{"compound": "lithium sodium carbonate (NaLiCO3)", "space_group": "P63/mmc", "method": "PBEsol", "remark": "doubtful", "hole mass (harmonic mean over directions) [m_e]": 1.962}
{"compound": "TaVP2O10", "space_group": "P4mm", "method": "vdW-DF3-opt2", "hole mass (harmonic mean over directions) [m_e]": 1.767}
{"compound": "SnMgK2Te4", "space_group": "I-42m", "method": "LDA", "hole mass (harmonic mean over directions) [m_e]": 0.546}
{"compound": "HgCd2S2Se", "space_group": "Imm2", "method": "r2SCAN+D3(BJ)", "hole mass (harmonic mean over directions) [m_e]": 0.224}
{"compound": "BaI4", "space_group": "P-1", "method": "MS1", "remark": "doubtful", "hole mass (harmonic mean over directions) [m_e]": 0.628}
{"compound": "SnCa2SiO6", "space_group": "C2/m", "method": "WC", "hole mass (harmonic mean over directions) [m_e]": 2.027}
{"compound": "SnTiPb2O6", "space_group": "P4/mmm", "method": "r²SCAN", "hole mass (harmonic mean over directions) [m_e]": 0.542, "shear modulus (Hill average) [GPa]": 95.91, "Young's modulus (Hill average) [GPa]": 244.6, "elastic constant C11 [GPa]": 312.5, "elastic constant C12 [GPa]": 118.1, "elastic constant C13 [GPa]": 116.3}
{"compound": "K2PbSeTe", "space_group": "P21/m", "method": "PBEsol", "hole mass (harmonic mean over directions) [m_e]": 0.619, "shear modulus (Hill average) [GPa]": 5.95, "Young's modulus (Hill average) [GPa]": 15.59, "Poisson's ratio (Hill average)": 0.309, "longitudinal speed of sound in a polycrystal [km/s]": 2.297}
{"compound": "K4Pt2Te3Se", "space_group": "Cm", "method": "r²SCAN", "hole mass (harmonic mean over directions) [m_e]": 1.421, "energy of mixing from K2PtTe2 and K2PtSe2 in the Immm structure [meV/atom]": 10.63}
{"compound": "CoS2Cl2", "space_group": "C2/m", "method": "r²SCAN", "hole mass (harmonic mean over directions) [m_e]": 0.995}
{"compound": "RbKMgSnTe4", "space_group": "I222", "method": "r²SCAN", "hole mass (harmonic mean over directions) [m_e]": 0.702, "shear modulus (Hill average) [GPa]": 11.09, "Young's modulus (Hill average) [GPa]": 27.63, "energy of mixing from K2MgSnTe4 and Rb2MgSnTe4 in the I-42m structure [meV/atom]": 2.120, "Poisson's ratio (Hill average)": 0.245, "longitudinal speed of sound in a polycrystal [km/s]": 2.709}
{"compound": "LuSc3C3", "space_group": "Cc", "method": "r²SCAN", "hole mass (harmonic mean over directions) [m_e]": 0.186, "shear modulus (Hill average) [GPa]": 61.01, "Young's modulus (Hill average) [GPa]": 155.0, "energy of mixing from Sc4C3 and Lu4C3 in the I-43d structure [meV/atom]": 9.627, "Poisson's ratio (Hill average)": 0.271, "longitudinal speed of sound in a polycrystal [km/s]": 5.741}
{"compound": "ordered Ge0.5Si0.5O2", "space_group": "P21/c", "method": "r²SCAN", "hole mass (harmonic mean over directions) [m_e]": 1.283}
{"compound": "CaGaI3", "space_group": "C2/m", "method": "PBEsol", "hole mass (harmonic mean over directions) [m_e]": 0.927, "shear modulus (Hill average) [GPa]": 6.21, "Young's modulus (Hill average) [GPa]": 15.72, "Poisson's ratio (Hill average)": 0.266, "longitudinal speed of sound in a polycrystal [km/s]": 2.160}
{"compound": "Na5HF4", "space_group": "C2/m", "method": "r²SCAN", "remark": "doubtful", "hole mass (harmonic mean over directions) [m_e]": 3.243}
{"compound": "NiBa2B2O6", "space_group": "C2/m", "method": "r²SCAN", "remark": "doubtful", "hole mass (harmonic mean over directions) [m_e]": 2.992}